{"compound": "TiAs", "space_group": "No. 198", "system": "(001) slab, 12.5 Å thick layer", "method": "r2SCAN-L", "density of states N(E) averaged over approximately E_F ± 0.4 eV [states/eV per atom]": 0.603}
{"compound": "ZrNi4Cu", "space_group": "No. 216", "system": "palladium-on-nickel substitution, 1 out of 16", "method": "HSE12", "density of states N(E) averaged over approximately E_F ± 0.4 eV [states/eV per atom]": 0.354}
{"compound": "GdNi7O12", "space_group": "No. 204", "system": "zinc-on-nickel substitution (6-fold site), 1 out of 14", "method": "BEEF-vdW", "density of states N(E) averaged over approximately E_F ± 0.4 eV [states/eV per atom]": 0.520, "spin polarization around the Fermi energy [%]": -25.56, "total magnetic moment per cell [Bohr magnetons]": 21.65, "highest spin moment of any atom [Bohr magnetons]": 6.752}
{"compound": "NbAuAl2", "space_group": "No. 123", "system": "neutral antisite aluminum on the niobium sublattice, supercell size: 32 atoms", "method": "M11-L", "density of states N(E) averaged over approximately E_F ± 0.4 eV [states/eV per atom]": 0.383}
{"compound": "ordered Sr0.5Ca0.5IrSi", "space_group": "No. 99", "system": "neutral iridium vacancy defect, supercell size: 24 atoms", "method": "DFT-HSE06", "density of states N(E) averaged over approximately E_F ± 0.4 eV [states/eV per atom]": 0.412}
{"compound": "MgPtCuIn", "space_group": "No. 216", "method": "r2SCAN+rVV10", "density of states N(E) averaged over approximately E_F ± 0.4 eV [states/eV per atom]": 0.295}
{"compound": "Ti3Sn", "space_group": "No. 221", "system": "potassium-on-titanium substitution, 1 out of 24", "method": "BEEF-vdW", "density of states N(E) averaged over approximately E_F ± 0.4 eV [states/eV per atom]": 1.460}
{"compound": "SrGe3", "space_group": "I4/mmm", "system": "Ga substituting for Ge (site 2 of 2), 1 in 24", "method": "vdW-DF3-opt1", "density of states N(E) averaged over approximately E_F ± 0.4 eV [states/eV per atom]": 0.427}